Simulation summary

GaIn3As3Sb (Pm, #6), ε_[001] = -1.5%, uniaxial | PBEsol | energy relative to the unstrained cell 1.461 meV/atom | uniaxial stress, positive in tension -1.093 GPa